With DFT-r2SCAN, we obtain for an ordered alloy with Sb on 1 of 8 As sites in GaAs in F-43m (cell formula Ga8As7Sb, SG F-43m, charge 0, shear plane (111), shear direction [11-2], other σ_ij = 0) a strain perpendicular to the slip plane at a shear strain of 42% of -1.3 % and a strain perpendicular to the slip plane at a shear strain of 45.5% of -1.1 %. Calculations on *CH2C(CH)CH2O → *CH2C(C)CH2O + *H over Ru(10-15) with harmonic transition-state theory on rev-vdW-DF2 (remark: this method missed its lab check on barriers) yield a log10 of the rate constant of the forward reaction in s⁻¹ at 200 °C of 13.0, a log10 of the rate constant of the forward reaction in s⁻¹ at 300 °C of 13.1, a log10 of the rate constant of the forward reaction in s⁻¹ at 400 °C of 13.1 and a log10(k_rev/s⁻¹) at 300 °C, per site at unit coverages of 5.7. With r2SCAN+rVV10, we obtain for wz-AlN:Mg,Zr with 8.33% Mg and 8.33% Zr as percentages of all cation sites ((0001)-oriented film at -2% biaxial strain, single Al40Mg4Zr4N48 special quasirandom structure, monodomain) (remark: not checked against measurements) a stiffness coefficient C11 of 383 GPa, a stiffness coefficient C12 of 167 GPa, a stiffness coefficient C13 of 120 GPa, a stiffness coefficient C33 of 358 GPa and a stiffness coefficient C44 of 96 GPa. Calculations on rock salt AlN with Li on 4.17% of the cation sites and Ti on 8.33% of the cation sites (stress-free, one quasi-random Al42Ti4Li2N48 cell) with DFT (LDA) (remark: the same calculation in r2SCAN+rVV10 missed its lab check) yield a total energy difference with respect to the wurtzite phase of 104.3 meV per formula unit. Calculations on Ru(EtCp)2 adsorbed on hydroxylated monoclinic ZrO2(-111), with 4.5 bridging OH per nm² (non-dissociative adsorption, θ = 0.75 nm⁻²) with RPBE-D3//r2SCAN+rVV10 (remark: not checked against measurements) yield an E_ad (negative values indicate attraction to the surface) of -0.98 eV. With r2SCAN-D4/SMD//B3LYP-D4, we obtain for the aqueous cleavage of the Si-N bond of Si(NH2)3-N(SiH3)2 (a cluster model of silicon nitride) by HF with H3PO4 (3 further explicit waters, etchant at 1 mol/L, its parts already together, an alternative to the lowest path found, associative path) (remark: this method missed its lab check; ωB97M-V's Si-N barriers are far below those from measured etch rates) an overall free-energy barrier ΔG‡ (25 °C, largest climb from the reactants or any earlier minimum) of 122.0 kJ mol⁻¹. Calculations on a Hf monovacancy in monoclinic HfO2 in P2_1/c (spin magnetic moments of 1 and 0 μB in charge states +1 and 0, respectively) with DD-r2SCAN (remark: the same atoms are lower as another defect; such values missed their lab check) yield a full width at half maximum of the emission band at 0 K for electron capture at charge +1 of 0.60 eV. Calculations on AlMe3 adsorbed on bare θ-TaN(0001), ending in Ta (coverage 1.12 per nm², reacted: split into AlC3H8 (on Ta) and H (on Ta), 1 C-H bond opened) with r2SCAN+rVV10 (remark: this method missed its lab check; counts from the monomer, though the vapour can be largely dimers; the surface is metastable, as it has a lower form; other products may be lower) yield a reactive adsorption energy relative to the gas-phase molecule (negative = exothermic) of -4.61 eV. With HSE06 on r2SCAN geometries, we obtain for an O atom (bonded to 1 In, 1 Ga and 1 Zn at 1.85 to 2.14 Å) in amorphous In-Ga-Zn oxide (In:Ga:Zn = 4:2:3) (defect-free, quenched sample 4) (remark: such values missed their lab check; a learned potential made the glass) a ¹⁷O NMR quadrupolar coupling parameter C_Q of 5.30 MHz. With r2SCAN on HSE06 geometries, we obtain for a C-for-Si substitution neighboring a Sn-for-Si substitution in alpha-quartz SiO2 in P3_221 (charge +1, spin 1/2, about C1 symmetry, nucleus: O with 1 Si at 1.67 Å, with the most spin) (remark: in a test radical the isotropic part was over 25% off the all-electron value) a ¹⁷O A_iso of -94.7 MHz and an anisotropic part b of the ¹⁷O hyperfine interaction (A∥ = a_iso + 2b) of -132 MHz. Calculations on an O atom (bonded to 2 In and 2 Ga at 1.91 to 2.24 Å) in InGaZnO4 in the amorphous state (quenched sample no. 2, free of defects) with DFT-r2SCAN (remark: such values missed their lab check; a learned potential made the glass) yield a ¹⁷O NMR quadrupolar coupling parameter C_Q of 2.03 MHz and an EFG tensor asymmetry of 0.27. With rev-vdW-DF2, we obtain for MoBr2(ads) on Mo(110) a d_min(Mo_ads-Mo_surf) of 2.45 Å, a shortest adsorbate-to-substrate Br–Mo bond distance of 2.67 Å and a Mo–Br bond length in the adsorbate of 2.54 Å. Calculations on the gas-phase protolysis WH2Cp2 + HCl → WHCp2Cl + H2 with ωB97X-D3(BJ) yield a newly formed W–Cl bond distance in product 1 of 2.45 Å, a Mayer bond order between the newly bonded W and Cl atoms in the first product of 0.83, a partial atomic charge (Hirshfeld) on W in product 1 of 0.27 e, a bond length d_H-H (new bond in product 2) of 0.76 Å and a Mayer BO (new H-H bond, product 2) of 1.00. With r2SCAN-D4/SMD//B3LYP-D4, we obtain for the attack of NH3(aq) that breaks the Si–N bond of Si(NH2)2(OH)-NHSiH3 (a cluster representing silicon nitride) (with 3 extra explicit water molecules and 1 M etchant, via an associative route) (remark: this method missed its lab check; in ωB97M-V/SMD it lies below a neighboring minimum, so is no barrier from that side) a Gibbs energy ΔG of transition state 3 (hydrogen transfer step) with respect to infinitely separated reactants at 25 °C of 70.5 kJ mol⁻¹. With rev-vdW-DF2, we obtain for *CH2CH → *CH2C + *H over W(110) (remark: this method missed its lab check) an energy barrier for the surface reaction from the adsorbed initial state of 0.70 eV. With RPBE//r2SCAN+rVV10, we obtain for the reaction Cu* + 2 Cl* + pyridine(g) → Cu vacancy + CuCl2(py)(g) (py = pyridine) at a top Cu atom (originally bonded to 4 Cl) on (001) surface of CuCl2 (1.67 nm² surface cell) (remark: not checked against measurements; a lower magnetic state may exist; its electronic state is in doubt) an overall energy of reaction per atom etched of 0.37 eV. With HSE06 on r2SCAN+rVV10 geometries, we obtain for two-layer ZrSe2 with antiparallel alignment and atomic planes ordered AbC AcB from bottom to top (stacking notation starts at the bottom, capitals mark anions) (remark: not checked against measurements) an avg. ESP at upper-layer atoms minus avg. ESP at lower-layer atoms of 46.3 mV. Calculations on h-BN-like GaN with 33.3% In substitution on the cation sublattice, layers constrained to be planar (relaxed lattice parameters and positions (zero stress), one Ga32In16N48 SQS, no configurational averaging) with r2SCAN+rVV10 yield a mean Ga charge state from Bader partitioning, positive for electron loss of 1.68 e, a mean In charge state from Bader partitioning, positive for electron loss of 1.63 e and a mean N charge state from Bader partitioning, positive for electron loss of -1.66 e. Calculations on a free-standing (110) film of 4 cation layers cut from rutile (P42/mnm) GeO2 (at +2% biaxial strain, bare) with r2SCAN on r2SCAN+rVV10 geometries (remark: not checked against measurements) yield an E_surf (mean of both faces, relative to the equally strained crystal) of 1.17 J/m2, an energy relative to the bulk rutile (P42/mnm) phase without strain of 377.8 meV per cation, an energy of the equally strained crystal that it was cut from relative to the bulk rutile (P42/mnm) phase without strain of 37.5 meV per cation and an absolute difference in E_vac between the top and bottom surfaces of 0.00 eV. With DFT-r2SCAN, we obtain for a random hcp Ru0.833Ta0.167 alloy a lattice parameter a of 2.743 Å, a lattice constant c of 4.370 Å, a mean Ru-Ru bond length of 2.712 Å, a ⟨r_Ru-Ta⟩, mean bond length of 2.729 Å and a mean Ta-Ta bond length of 2.911 Å. With r2SCAN+rVV10, we obtain for an unsupported 8-cation-layer Hf0.5Zr0.5O2 (101) slab cleaved from the tetragonal P42/nmc phase (indexed on a 3.6 × 3.6 × 5.2 Å cell, Hf and Zr in alternate planes, in-plane lattice relaxed, with areas as cut, bare) (remark: not checked against measurements; the k-mesh can miss a band edge) an electron affinity (EA) from the bulk conduction band minimum, higher-vacuum-level face of 3.02 eV and an electron affinity E_vac − E_C (bulk E_C, lower of the two faces' vacuum levels) of 2.76 eV. With LAK on r2SCAN geometries, we obtain for an O atom (neighbours Ga at 1.84 Å (which has 4 O), In at 2.15 Å (6 O), In at 2.22 Å (4 O); 5.13 Å from the defect) at an O vacancy (charge +1; the missing O was bonded to 1 In, 1 Ga and 1 Zn; nearest metals Zn at 2.1 Å, In at 2.4 Å, Ga at 2.4 Å, Ga at 2.6 Å and Zn at 3.2 Å) in amorphous 3:2:1 indium-gallium-zinc oxide (remark: not checked against measurements; a learned potential made the glass; this form is never the stable one in HSE06) a ¹⁷O isotropic hyperfine coupling constant of -43.3 MHz, an oxygen-17 principal hyperfine parameter A of smallest magnitude of -29.5 MHz, a principal ¹⁷O HFCC (middle in magnitude) of -30.0 MHz and an oxygen-17 principal hyperfine parameter A of largest magnitude of -70.5 MHz. With r2SCAN+rVV10, we obtain for ZrO2 (polar orthorhombic Pca2₁) doped with Gd on 6.25% of the cation sublattice and charge-balanced by vacancies on 1.56% of O sites (film orientation (001), biaxial strain -2%, one Zr30Gd2O63 SQS, switching path: uniform, via Pbcm, oxygen through the cation planes) (remark: this method missed its lab check; real films switch at far lower fields) an E_c,int from the path's maximum slope, forward direction of 15.5 MV/cm and an E_c (intrinsic, max. path slope, backward) of 13.6 MV/cm. Calculations on interstitial Fe in diamond cubic Si in Fd-3m with DD-RSH-CAM yield a nearest-neighbor Fe-Si distance (charge state +2) of 2.46 Å, a nearest-neighbor Fe-Si distance (charge state +1) of 2.42 Å and a nearest-neighbor Fe-Si distance (charge state 0) of 2.41 Å. With LAK on r2SCAN geometries, we obtain for an O atom (bonded to 1 Ga and 3 Zn; 2.99 Å from the defect) at interstitial H (charge -1; as a hydroxyl; nearest metals Zn at 2.4 Å, Ga at 2.5 Å, Zn at 2.5 Å, Zn at 2.5 Å and Ga at 3.0 Å) in amorphous Ga-Zn oxide (Ga:Zn = 1:2) (remark: such values missed their lab check; a learned potential made the glass; metals trap two of the electrons, and in HSE06 such forms are almost never as stable as charge +1) a ¹⁷O NMR quadrupolar coupling parameter C_Q of -3.10 MHz. Calculations on a P-for-Zn substitution in ZnO (charge +3, C3v symmetry, local vibrational mode: the highest of 3 found about its light atoms, 2-fold degenerate) with HSE06 at r2SCAN's lattice (remark: its lab check passed, but had no case like this; further local modes may be missing) yield a harmonic vibrational wavenumber of 968 cm-1. With DFT-r2SCAN, we obtain for a C-for-Si substitution neighboring a Mg-for-Si substitution in β-Si3N4 (charge -2, C1 symmetry, local vibrational mode: the highest of 3 found about its light atoms, mainly a stretch of N-C) (remark: further local modes may be missing) a fraction of the mode's kinetic energy localized on the defect's C atom of 0.58, a normalized kinetic energy distribution (KED) weight in the mode for a neighboring N atom 1.32 Å away from the defect's C of 0.36 and a vibration angle of the defect's C atom with respect to the c-axis of 35 degrees. With B3LYP-D4/C-PCM with 12 explicit outer waters, we obtain for aqueous [MoCl6]²⁻ (octahedral, triplet) (remark: a species may have a lower form) a mean Mo–Cl bond distance of 2.415 Å, a number of H-bonds donated to outer-shell waters of 0.00 and a number of hydrogen bonds accepted from outer-sphere water molecules of 8. Calculations on a N monovacancy in h-BN in P6_3/mmc (at the measured lattice, charge +1, atom: B with 2 N at 1.41 to 1.42 Å, 1.5 Å from the defect) with PBEsol ΔSCF on r2SCAN geometries (remark: such values missed their lab check, which had only other elements) yield a B 1s core-level binding energy shift from the defect-free crystal of 1.55 eV. With r2SCAN+rVV10, we obtain for the reaction Si-H + HF → Si-F + H2 of one molecule with one Si-H bond in hydrogenated a-SiCN containing 21 atom % H (Si46N32C26H28 supercell) (at one 1.49 Å bond picked as typical, with the attacked Si bonded to H at 1.49, N at 1.80, C at 1.88 and C at 1.96 Å, and the leaving H to 1 Si, before the molecule comes) (remark: the glass is a bond-switching model) a net Bader charge of the silicon atom under attack of 2.77 e and a partial charge (Bader) on the leaving H of -0.67 e. Calculations on the perovskite modification of CaTiO3 ((001) film at +2% biaxial strain, space group Pmn21, pseudocubic axes a ≤ b) with DFT (LDA) (remark: not checked against measurements; the cell is polar, so this may be a frozen ferroelectric's response) yield an ionic polarisation (point-charge model, formal valences) of 15.6 μC/cm2. With a collision-limit estimate on CCSD(T)//PBE0-D3(BJ) with Lindemann falloff, we obtain for the gas-phase reaction WF3 → WF2 + F (remark: not checked against measurements; spin-orbit coupling is treated only roughly; a ground state's spin is unsure) a log10 of the upper-bound first-order rate constant (s⁻¹) at 300 °C under 100 Pa of N2 of -33.2.